Calculated properties

| crystal | space group | case | theory | result |
|---|---|---|---|---|
| Hf₂GeSiO₈ | I-4 | +2.4% biaxial strain in the (110) plane, other dimensions held | DFT-PBEsol | mean electron mass 1.11 electron masses |
| HfZrS₄ | P-3m1 | +1.6% biaxial strain in the (0001) plane, other dimensions held | PBE+D3(BJ) | mean distance to the nearest neighbour 2.561 Å; shortest distance from Hf to its first shell of neighbours 2.557 Å; longest distance from Hf to its first shell of neighbours 2.557 Å |